Calculated properties

We ran HSE06 on Ca on Al's site next to Mg on Al's site in wurtzite AlN (P63mc) (charge 0, spin 1, about Cs symmetry, nucleus: Mg with 4 N at 2.00 to 2.06 Å, part of the defect, 3.3 Å from the atom with the most spin) (remark: the ground state is unsure; the isotropic part lacks core polarization) and found that its smallest-magnitude principal value of the ²⁵Mg hyperfine tensor is 1.84 MHz, its ²⁵Mg A-tensor eigenvalue ranked second by absolute value is 2.37 MHz and its ²⁵Mg HFC principal component Aii (largest in magnitude) is 2.47 MHz.
When an Al-for-In substitution neighboring a Mg-for-In substitution (AlIn–MgIn) in bixbyite In₂O₃ (Ia3̄) (charge 0, spin 1/2, on the In site with 6 O at a mean 2.18 Å and the In site with 6 O at a mean 2.19 Å, about C1 symmetry, nucleus: Mg with 5 O at 2.01 to 2.28 Å, part of the defect, 2.6 Å from the atom with the most spin) is calculated with HSE06 (remark: a lower, rearranged state exists; the isotropic part lacks core polarization), the smallest-magnitude principal value of the ²⁵Mg hyperfine tensor is 3.37 MHz, the ²⁵Mg A-tensor eigenvalue ranked second by absolute value is 3.88 MHz and the ²⁵Mg HFC principal component Aii (largest in magnitude) is 3.88 MHz.
When a Li-for-Mg substitution neighboring a Na-for-Mg substitution (LiMg–NaMg) in magnesium oxide (MgO) (charge -1, spin 1/2, about Cs symmetry, nucleus: Mg with 6 O at 2.03 to 2.12 Å, 2.11 Å from the atom with the most spin) is calculated with HSE06 (remark: HSE06, which gave the structure, may spread the hole too far; the isotropic part lacks core polarization), the smallest-magnitude principal value of the ²⁵Mg hyperfine tensor is 3.63 MHz, the ²⁵Mg A-tensor eigenvalue ranked second by absolute value is 5.54 MHz and the ²⁵Mg HFC principal component Aii (largest in magnitude) is 5.57 MHz.
When a Mg-for-Si substitution neighboring F in an interstitial position (Mg_{Si}–Fᵢ) in 4H-SiC (4H polytype, charge +1, spin 1, on the quasi-cubic site of Si, about Cs symmetry, nucleus: Mg with 1 F at 1.78 Å, 4 C at 2.03 to 2.23 Å and 3 Si at 2.55 to 2.58 Å, part of the defect, 2.12 Å from the atom with the most spin) is calculated with HSE06 (remark: the isotropic part lacks core polarization), the smallest-magnitude principal value of the ²⁵Mg hyperfine tensor is 2.40 MHz, the ²⁵Mg A-tensor eigenvalue ranked second by absolute value is 2.79 MHz and the ²⁵Mg HFC principal component Aii (largest in magnitude) is 7.74 MHz.
We ran HSE06 on a F-for-O substitution neighboring a Mg-for-Hf substitution (FO–MgHf) in ordered Hf₀.₅Zr₀.₅O₂ (Pc) (polar orthorhombic phase, Hf and Zr in alternate (001) planes, charge 0, spin 1/2, on the O site with 1 Hf and 2 Zr at a mean 2.11 Å, about C1 symmetry, nucleus: Mg with 6 O at 2.09 to 2.34 Å and 1 F at 2.28 Å, part of the defect, 2.1 Å from the atom with the most spin) (remark: this charge is never the stable one; the isotropic part lacks core polarization) and found that its smallest-magnitude principal value of the ²⁵Mg hyperfine tensor is 2.42 MHz, its ²⁵Mg A-tensor eigenvalue ranked second by absolute value is 3.13 MHz and its ²⁵Mg HFC principal component Aii (largest in magnitude) is 3.15 MHz.